Computed values

[rSCAN] Sc3AlO6 in R3, rhombohedral (remark: doubtful: it includes the strain energy of another functional's geometry): ΔHf = -3.67 eV/atom
[GGA-PBE] In2GaAlO6 in Cm: ΔHf = -1.81 eV/atom
[GGA-PBE] Mg3Cd3Zn2O8 in Pmm2, orthorhombic: ΔHf = -1.67 eV/atom
[PET-OMat-S (machine-learned potential)] FeIr3Ni2 in P3m1, trigonal: ΔHf = 0.03 eV/atom
[GGA-PBEsol] SnPbSi in Cm, monoclinic (remark: doubtful: it includes the strain energy of another functional's geometry): ΔHf = 0.30 eV/atom
[GGA-PBE] SrCaHf2O6 in P4/mmm, tetragonal: ΔHf = -3.29 eV/atom
[GGA-PBE] PbSiAs2 in P3m1 (remark: doubtful: it includes the strain energy of another functional's geometry): ΔHf = 0.24 eV/atom
[GGA-PBEsol] NiAgCu2 in R-3m: ΔHf = 0.12 eV/atom